DFT results

According to r2SCAN, CoZn6 (Cmmm) has an incompressibility of 100 GPa.
At the r2SCAN+U level, thulium nickelate (P21/c) shows an incompressibility of 203 GPa.
At the r2SCAN level, Ca2MgAl (Fm-3m) shows an incompressibility of 34 GPa.
According to r2SCAN+rVV10, vanadium disulfide (P63mc) has an incompressibility of 48 GPa.
At the r2SCAN+rVV10 level, ZrNiBi (Cmcm) shows an incompressibility of 56 GPa.
At the r2SCAN+U level, CuFeO3 (R-3) shows an incompressibility of 209 GPa.
At the r2SCAN level, VNi4Al3 (P4/mmm) shows an incompressibility of 181 GPa.
At the r2SCAN level, BaMg2AuGa (I4mm) shows an incompressibility of 46 GPa.
At the r2SCAN level, CaY2S4 (Pnma) shows an incompressibility of 66 GPa.
At the r2SCAN+U level, PtCrTaO6 (P42nm) shows an incompressibility of 245 GPa.
At the r2SCAN level, La8Si5Bi (I-4) shows an incompressibility of 52 GPa.
At the r2SCAN+U level, AlMoO(PO4)2 (P4/ncc) shows an incompressibility of 33 GPa.